First-principles data

Ga dangling bond (backed by three As) with added H near the interface of Al2O3 on In0.5Ga0.5As(110), depth 0.8 Å in In0.5Ga0.5As, interface 2 = lower (110) In0.5Ga0.5As face meeting Al2O3 by DFT-r2SCAN (remark: one site in one model; a lower structure may be missing; not checked against measurements) → binding energy (positive if bound) relative to interstitial H 8.0 Å into the In0.5Ga0.5As (Fermi level at the VBM of In0.5Ga0.5As) 0.69 eV, binding energy (positive if bound) relative to interstitial H 8.0 Å into the In0.5Ga0.5As (Fermi level at mid-gap of In0.5Ga0.5As) 0.88 eV, binding energy (positive if bound) relative to interstitial H 8.0 Å into the In0.5Ga0.5As (Fermi level at the CBM of In0.5Ga0.5As) 1.07 eV